Simulation summary

compound	symmetry	case	method	remark	result
Sc8AsPBi6	Immm	-0.5% biaxial strain in the (100) plane	SevenNet-l3i5 (machine-learned potential)	-	energy relative to the unstrained cell 0.360 meV/atom; mean in-plane stress, positive in tension -0.454 GPa
CaN6	Fddd	-1.2% biaxial strain in the (100) plane	DFT (r2SCAN)	-	energy relative to the unstrained cell 1.462 meV/atom; mean in-plane stress, positive in tension -1.042 GPa
Mo₃S₄	R3̄, no. 148	shear strain of +4.5% between the [112̄0] and [0001] directions	DFT-PBEsol	-	energy relative to the unstrained cell 4.691 meV/atom; shear stress 1.845 GPa
CdHg₂ZnTe₄	I4̄, no. 82	(001) in-plane biaxial strain of +0.8%	SevenNet-l3i5 (machine-learned potential)	-	energy relative to the unstrained cell 0.480 meV/atom; mean in-plane stress, positive in tension 0.276 GPa
CoIn₈	P6̄2m, no. 189	(0001) in-plane biaxial strain of -0.75%	PET-OMat-S (machine-learned potential)	-	energy relative to the unstrained cell 0.347 meV/atom; mean in-plane stress, positive in tension -0.300 GPa
B20 CoSi	P213	+2% uniaxial strain along [111]	MACE-MPA-0 (machine-learned potential)	-	energy relative to the unstrained cell 4.434 meV/atom; uniaxial stress, positive in tension 6.504 GPa
C₆H₅I₂N	P2₁2₁2₁, no. 19	(010) in-plane biaxial strain of +2%	CHGNet 0.3.0+D3(BJ) (machine-learned potential)	doubtful: it relaxed to a cell whose proportions differ from the given one's by over 8%	energy relative to the unstrained cell 0.292 meV/atom; mean in-plane stress, positive in tension 0.167 GPa
MoRuCo	P63/mmc	+2.25% uniaxial strain along [1-100], other dimensions held	MACE-MPA-0 (machine-learned potential)	-	energy relative to the unstrained cell 8.646 meV/atom; uniaxial stress, positive in tension 8.867 GPa
In₄GaSb₂As₃	Cm, no. 8	(100) in-plane biaxial strain of +1%	DFT (r2SCAN)	-	energy relative to the unstrained cell 1.913 meV/atom; mean in-plane stress, positive in tension 1.048 GPa
GeSc₂S₂Te₂	Imm2, no. 44	+1.5% strain along [010], no Poisson relaxation	r2SCAN+rVV10	-	energy relative to the unstrained cell 2.449 meV/atom; uniaxial stress, positive in tension 2.044 GPa
B8 barium monoxide	-	(101̄0) in-plane biaxial strain of -1%	DFT-PBEsol	-	energy relative to the unstrained cell 1.836 meV/atom; mean in-plane stress, positive in tension -1.377 GPa
β-tridymite silicon dioxide	-	shear strain of +1.2% between the [11̄00] and [0001] directions	SevenNet-0 (machine-learned potential)	-	energy relative to the unstrained cell 0.355 meV/atom; shear stress 0.550 GPa
Ta₅Mn₄Ir	P4/mmm, no. 123	+2.4% strain along [110], no Poisson relaxation	PET-OMat-S (machine-learned potential)	-	energy relative to the unstrained cell 8.241 meV/atom; uniaxial stress, positive in tension 7.313 GPa
InGa₆P₃As₄	R3m, no. 160	(0001) in-plane biaxial strain of +2%	PET-OMAD-S+D3(BJ) (machine-learned potential)	-	energy relative to the unstrained cell 8.056 meV/atom; mean in-plane stress, positive in tension 2.936 GPa
6H-ZnS	P63mc	+2% biaxial strain in the (10-10) plane	DFT-PBEsol	-	energy relative to the unstrained cell 5.946 meV/atom; mean in-plane stress, positive in tension 2.693 GPa
Pb3Be3S2Se4	Cm	+1.5% uniaxial strain along [010]	PET-OMAD-S (machine-learned potential)	-	energy relative to the unstrained cell 0.938 meV/atom; uniaxial stress, positive in tension 0.837 GPa
In₅C₃N	P6₃mc, no. 186	(101̄0) in-plane biaxial strain of -1.5%	DFT-PBEsol	-	energy relative to the unstrained cell 4.007 meV/atom; mean in-plane stress, positive in tension -2.715 GPa
TiSn₃Se₈	-	ultrathin sheet, uniaxial strain of +1.5% in the sheet plane, transverse to the shortest primitive vector, no Poisson relaxation	PET-OMAD-S (machine-learned potential)	-	energy relative to the unstrained cell 1.562 meV/atom; uniaxial stress, positive in tension 0.811 N/m
A15 V₃Au	-	under biaxial strain of +1.5% in the (111) plane, other dimensions fixed	DFT (r2SCAN)	doubtful	energy relative to the unstrained cell 8.386 meV/atom
rock salt potassium bromide	Fm3̄m, no. 225	[111] axis strained uniaxially by -3%	PET-MAD-S 1.6+D3(BJ) (machine-learned potential)	-	energy relative to the unstrained cell 1.463 meV/atom; uniaxial stress, positive in tension -0.434 GPa
sodium hexafluorotantalate (NaTaF₆)	Fm3̄m, no. 225	under biaxial strain of +3% in the (111) plane, other dimensions fixed	DFT (r2SCAN)	-	energy relative to the unstrained cell 3.674 meV/atom; mean in-plane stress, positive in tension 1.480 GPa
Sb₂Se₂Te	R3m, no. 160	shear strain of +3.6% between the [112̄0] and [0001] directions	PBEsol+D3(BJ)	-	energy relative to the unstrained cell 5.456 meV/atom; shear stress 1.742 GPa
W2Ru5	R-3m	+2.4% biaxial strain in the (0001) plane	PET-OMat-S (machine-learned potential)	-	energy relative to the unstrained cell 26.81 meV/atom; mean in-plane stress, positive in tension 11.70 GPa
Ni₅In₃	Cmmm, no. 65	(010) in-plane biaxial strain of -0.8%	SevenNet-l3i5 (machine-learned potential)	-	energy relative to the unstrained cell 0.867 meV/atom; mean in-plane stress, positive in tension -1.213 GPa